Calculated properties

cubic PbFe₂O₄ (Fd-3m, #227) by PBEsol+SOC (remark: not the ground state) -> magnetic moment 1.27 μB/atom
orthorhombic Co₂LaSbAs (Fmm2, #42) by LDA -> magnetic moment 0.32 μB/atom
tetragonal MnPb₂O₂Cl₂ (I4/mmm, #139) by r²SCAN+rVV10 -> magnetic moment 0.69 μB/atom
Cr2S3 (R-3c) by LDA -> magnetic moment 1.20 μB/atom
Ni2TaPO7 (Cm) by PBEsol+U (remark: not the ground state) -> magnetic moment 0.36 μB/atom
orthorhombic Mn₂LaGe₂N (Cmmm, #65) by HSE03 -> magnetic moment 0.00 μB/atom
Ni5Ge (P2/m) by PBEsol (remark: doubtful) -> magnetic moment 0.15 μB/atom
orthorhombic Sn₃Co₂Mn (Cmmm, #65), +2% biaxial strain in the (100) plane by PBEsol -> magnetic moment 0.51 μB/atom
KCoO2 (P4/nmm), +2% biaxial strain in the (001) plane by HSE06 (remark: not the ground state) -> magnetic moment 1.00 μB/atom
tetragonal InTiSc₂O (P4/mmm, #123) by LDA+U+SOC -> magnetic moment 0.19 μB/atom
FePb2 (Fmmm) by v2-sregTM -> magnetic moment 0.00 μB/atom
hexagonal Ga₂Cr (P6/mmm, #191) by r²SCAN+SOC -> magnetic moment 1.12 μB/atom